* BaGa<sub>4</sub>O<sub>7</sub> [C2/c, no. 15], (11-1)-oriented surface: DFT-r2SCAN (remark: perhaps lowered by a distortion) surface energy γ 1.1 J/m2
* CoGeTi [P-62m, no. 189], (11-20)-oriented surface: DFT-r2SCAN surface energy γ 2.4 J/m2
* AgC<sub>2</sub>InO<sub>6</sub> [R-3, no. 148], (10-14)-oriented surface: r2SCAN+rVV10 surface energy γ 0.7 J/m2
* BiNa<sub>2</sub>O<sub>6</sub>Sb [P2<sub>1</sub>/c, no. 14], (100)-oriented surface: DFT-r2SCAN surface energy γ 1.2 J/m2
* Cs<sub>3</sub>I<sub>5</sub>Mg [I4/mcm, no. 140], (100)-oriented surface: r2SCAN+rVV10 surface energy γ 0.2 J/m2
* W2NiOsB2 [Pmn21], (012) surface, no spin: DFT-r2SCAN surface energy γ 3.1 J/m2
* Cu<sub>7</sub>In<sub>3</sub>Pt<sub>8</sub> [Cmmm, no. 65], (331)-oriented surface: r2SCAN+rVV10 surface energy γ 1.7 J/m2
* NbMo2Te5I [Pmmn], (010) surface: DFT-r2SCAN surface energy γ 0.0 J/m2
* MgPt3 [Pm-3m], (111) surface: r2SCAN+rVV10 surface energy γ 1.9 J/m2
* KTaTe<sub>3</sub>W<sub>2</sub> [P2<sub>1</sub>/m, no. 11], (001)-oriented surface: r2SCAN+rVV10 surface energy γ 0.3 J/m2
* ReSi<sub>4</sub>V [C2/m, no. 12], (001)-oriented surface: DFT-r2SCAN surface energy γ 2.1 J/m2
* 1T-MoS<sub>2</sub> [P-3m1, no. 164], (10-10)-oriented surface: r2SCAN+D4 (remark: perhaps lowered by a distortion) surface energy γ 0.2 J/m2